DFT results

formula & space group & case & theory & remark & result \\
\hline
low-cristobalite SiO$_{2}$(101) (single-silanol coverage: 4.9 nm⁻²) & - & band of the torsion of OH bonded to Hf (mixed with the motion of the slab's own bonds; one mode per cell) at the reacting site after the step O-Hf(C5H5)2Cl* + H2O → O-Hf(C5H5)2(OH)* + HCl (earlier: HfCp2Cl2 binds at O-H and loses Cl as HCl), 1.6 nm² per periodic cell & DFT (PBEsol) & such values missed their lab check in r2SCAN+rVV10; another conformer than in r2SCAN+rVV10; the product may have lower forms; less sure, as it couples to atoms that were held & ν̃_harm 584 cm-1 \\
alpha-alumina & - & Si-O pair (Si$_{\mathrm{Al}}$–O$_{\mathrm{i}}$), charge +1, C1 symmetry, local vibrational mode: the 2nd highest of 2, shared by the defect's O and Si & r2SCAN meta-GGA & its lab check passed, but had no case like this & ν$_{harm}$ 935 cm-1; harmonic wavenumber for ²⁸Si → ³⁰Si isotopic substitution at the Si atom of the defect 924 cm-1; harmonic vibrational frequency with ¹⁸O substituted for ¹⁶O at the defect O atom 928 cm-1 \\
Ge(100)-2×1 saturated with one SH and one H per dimer (SH groups aligned on one side of the row) & - & band of the Ge-H stretch of GeH bonded to three Ge (4 modes per cell) at the reacting site after the step S-H* + HfCl4 → S-HfCl3* + HCl, 1.3 nm² per periodic cell & rev-vdW-DF2 & the product may have lower forms & intensity-weighted average harmonic wavenumber 2008 cm-1 \\
H$_{2}$S/zb-ZnS(110) (one molecule per top-layer Zn, 1/3 dissociated into SH and H) & - & band of the Zn-S stretch of SH bonded to Zn (one mode per cell) at the reacting site before the step S-H* + MoO2Cl2 → S-MoO2Cl* + HCl, 1.2 nm² per periodic cell & r2SCAN+rVV10 & less sure, as it couples to atoms that were held & ν̃_harm 311 cm-1; harmonic frequency ω of the deuterated analog (D for H) 307 cm-1 \\
wurtzite GaN & P63mc & Fe on Ga's site next to P on N's site, charge 0, C3v symmetry, local vibrational mode: the 2nd highest of 2, mainly a stretch of Fe-P, in a phonon gap & RPBE at r2SCAN's lattice & its lab check passed, but had no case like this & ν$_{harm}$ 437 cm-1 \\
Si(001)-2×1 with all other surface sites capped by H & - & band of the Si-Cl stretch of Cl bonded to Si (2 modes per cell) at the reacting site after the step SiH2Cl2(g) → SiH2Cl* + Cl* (at the two atoms of one dimer (bare Si and bare Si)), 2.4 nm² per periodic cell & rev-vdW-DF2 & the product may have lower forms & intensity-weighted average harmonic wavenumber 515 cm-1 \\
uncovered (0001) face of ruthenium & - & band of the antisymmetric deformation of CH3 bonded to O (2 modes per cell) at the reacting site before the step OMe* → H2C=O* + H* (earlier: OMe is adsorbed alone), 1.0 nm² per periodic cell & r2SCAN+rVV10 & such values missed their lab check in r2SCAN+rVV10 & intensity-weighted average harmonic wavenumber 1464 cm-1; harmonic frequency ω of the deuterated analog (D for H) 1058 cm-1 \\
β-phase Si$_{3}$N$_{4}$ (0001) surface with areal densities of 6.0 NH$_{2}$/nm² and 6.0 NH/nm² & - & band of the antisymmetric C-H stretch of CH3 bonded to C (4 modes per cell) at the reacting site after the step Ru(dmbd)(CO)3 → Ru(dmbd)(CO)2* + CO (dmbd = 2,3-dimethylbutadiene), 1.5 nm² per periodic cell & rev-vdW-DF2 & such values missed their lab check in r2SCAN+rVV10; the product may have lower forms & intensity-weighted average harmonic wavenumber 3000 cm-1 \\
Ir(111), with a quarter layer of O in fcc hollows (2×2) & - & band of the bend of CH bonded to two C and Ru (mixed with the C-C stretch of CH bonded to two C and Ru; the highest in wavenumber of 6 such; 2 modes per cell) at the reacting site after the step RuCp2 → Ru(C5H5)* + C5H5*, 1.0 nm² cell & DFT (PBEsol) & such values missed their lab check in r2SCAN+rVV10; the product may have lower forms & intensity-weighted average harmonic wavenumber 1393 cm-1 \\
a-InGaZnO$_{4}$ with 6.9 surface OH sites per nm² & - & band of the rock of SiH2 bonded to N and O (one mode per cell) at the reacting site before the step O-SiH2(NEt2)* + H2O → O-SiH2(OH)* + HNEt2 (earlier: SiH2(NEt2)2 binds at O-H and loses NEt2 as HNEt2), 1.2 nm² per periodic cell & rev-vdW-DF2 & such values missed their lab check in r2SCAN+rVV10; one small patch, and a learned potential made the glass & ν̃_harm 681 cm-1 \\
ordered Hf$_{0.5}$Zr$_{0.5}$O$_{2}$ & Pc & La-Si pair (LaZr–SiHf), polar orthorhombic phase, Hf and Zr in alternate (001) planes, charge -1, C1 symmetry, local vibrational mode: the 3rd highest of 3 & RPBE at r2SCAN's lattice & its lab check passed, but had no case like this; may lie within the host's longitudinal optical band & ν$_{harm}$ 783 cm-1 \\
bare (110) surface of InAs & - & band of the In-Cl stretch of Cl bonded to In (one mode per cell) at the reacting site after the step HfCl4 → HfCl3* + Cl*, 1.6 nm² per periodic cell & r2SCAN+rVV10 & noisy force constants; the product may have lower forms & ν̃_harm 317 cm-1 \\
AlN(10$\bar{1}$0) with 1 ML OH atop surface Al and 1 ML H atop surface N (one per site) & - & band of the N-H stretch of weakly hydrogen-bonded NH bonded to three Al (one mode per cell) at the reacting site before the step O-H* + HfCl4 → O-HfCl3* + HCl, 0.9 nm² per periodic cell & rev-vdW-DF2 & - & ν̃_harm 3218 cm-1 \\
hydroxylated monoclinic HfO$_{2}$($\bar{1}$11) with terminal and bridging OH densities of 2.3 and 2.3 nm⁻² respectively & - & band of the Mo-O stretch of O bonded to two Hf and Mo (mixed with the symmetric Hf-O stretch of O bonded to two Hf and Mo; one mode per cell) at the reacting site before the step O-MoF5* + H2O → O-MoF4(OH)* + HF (earlier: MoF6 binds at O-H and loses F as HF), 1.3 nm² per periodic cell & DFT (PBEsol) & such values missed their lab check in r2SCAN+rVV10; other bonds also changed, which the equation doesn't show & ν̃_harm 692 cm-1 \\
bare Rh(111) & - & band of the skeletal bend at CH bonded to two C and Ru (mixed with the antisymmetric Ru-C stretch of CH bonded to two C and Ru; the lower in wavenumber of 2 such; 2 modes per cell) at the reacting site after the step RuCp2 → Ru(C5H5)* + C5H5*, 1.0 nm² cell & DFT (PBEsol) & such values missed their lab check in r2SCAN+rVV10; the product may have lower forms & intensity-weighted average harmonic wavenumber 559 cm-1 \\
wurtzite ZnO & P63mc & Cu on Zn's site next to interstitial Li, charge 0, Cs symmetry, local vibrational mode: the 3rd highest of 7 & PBEsol at r2SCAN's lattice & its lab check passed, but had no case like this & ν$_{harm}$ 617 cm-1 \\
rutile germanium dioxide & - & Si-vacancy pair (SiGe–VO), charge 0, C2v symmetry, local vibrational mode: the 2nd highest of 2, in a phonon gap & PBEsol at r2SCAN's lattice & its lab check passed, but had no case like this; may lie within the host's longitudinal optical band & ν$_{harm}$ 465 cm-1 \\
cubic Y2O3 & Ia-3 & Al on Y's site next to N on O's site, charge +4, C1 symmetry, local vibrational mode: the 3rd highest of 6 & RPBE at r2SCAN's lattice & its lab check passed, but had no case like this & ν$_{harm}$ 814 cm-1 \\
bixbyite In2O3 & Ia-3 & N on O's site next to Sn on In's site, charge 0, C1 symmetry, local vibrational mode: the only one & PBEsol at r2SCAN's lattice & its lab check passed, but had no case like this & ν$_{harm}$ 686 cm-1 \\
anatase (titanium dioxide) & - & Mg-H pair (Mg$_{\mathrm{Ti}}$–H$_{\mathrm{i}}$), charge -1, C1 but nearly Cs symmetry, local vibrational mode: the 2nd highest of 2, a bend or wag of H across its bond to O & r2SCAN meta-GGA & - & ν$_{harm}$ 967 cm-1; ω$_{harm}$ (¹⁶O→¹⁸O, one O at 0.97 Å from defect H) 965 cm-1 \\
monoclinic zirconia & - & C-Mg pair (CO–MgZr), charge -2, at a 3-fold site of O, C1 symmetry, local vibrational mode: the only one & RPBE at r2SCAN's lattice & its lab check passed, but had no case like this; may lie within the host's longitudinal optical band & ν$_{harm}$ 807 cm-1 \\
bare (100) surface of MgO & - & band of the antisymmetric deformation of CH3 bonded to N (mixed with the antisymmetric deformation of CH3 bonded to Si; 4 modes per cell) at the reacting site after the step SiMe3(NMe2) → SiMe3* + NMe2*, 1.4 nm² per periodic cell & r2SCAN+rVV10 & such values missed their lab check in r2SCAN+rVV10; the product may have lower forms & intensity-weighted average harmonic wavenumber 1493 cm-1; harmonic frequency ω of the deuterated analog (D for H) 1077 cm-1 \\
uncovered (110) face of tungsten & - & band of the Mo-O stretch of O bonded to Mo and W (one mode per cell) at the reacting site after the step MoOCl4 → MoOCl3* + Cl*, 1.1 nm² per periodic cell & rev-vdW-DF2 & such values missed their lab check in r2SCAN+rVV10; the product may have lower forms & ν̃_harm 451 cm-1 \\
zinc-blende silicon carbide & - & B-O pair (BSi–OC), 3C polytype, charge +1, C3v symmetry, local vibrational mode: the only one, mostly of atoms other than the defect's B and O, 2-fold degenerate, in a phonon gap & RPBE at r2SCAN's lattice & its lab check passed, but had no case like this & ν$_{harm}$ 697 cm-1 \\